DFT results

According to r2SCAN+SOC, Sr4Pd4Au4As4Bi3Sb (space group #107) has a calculated band gap of 0.00 eV.

According to DFT-HSE06, Cu at the Nb position (Cu_Nb) in δ′-niobium nitride (space group #194) (1 in every 18 substituted) has a substitution energy of 3.84 eV.